EuNiGe3 [I4mm]
functional: HSE06
atomic volume: 19 Å³/atom